Calculated properties

compound, space group, system, method, remark, result
BeHg3S4, #215, -, PBEsol, -, mh* (harmonic average over directions) 0.865 mₑ
chalcopyrite ZnSiP2, #122, "substitutional Ir impurity at the Si site, 1 in 10", HISS, -, calculated E_gap (HOMO-LUMO) 0.735 eV; M_tot per cell 1 Bohr magnetons; maximum spin magnetic moment on a single atom 0.350 Bohr magnetons
Na2LiWO3F3, R3, -, LDA, -, V/N 11.8 Å³/atom
HfTi5N5, C2/m, "Zr substituting for Hf, 1 in 4", GAM, doubtful: it includes the strain energy of another functional's geometry, substitutional energy 0.21 eV